RPBE on r2SCAN geometries gives Li solute in AlMo$_{3}$ (Pm$\bar{3}$n) (element-rich limits at μ$_{i}$ = μ$_{i}$(pure element) or where a vacancy formation energy reaches zero, other compounds neglected) (remark: the same calculation in r2SCAN missed its lab check; this route is in doubt) a Mo-rich equilibrium activation enthalpy of diffusion via V_Mo, with its most stable site as the zero of energy of 6.17 eV and an activation energy for Mo-vacancy-mediated diffusion at equilibrium under Al-rich conditions, referenced to the most stable site of 5.21 eV.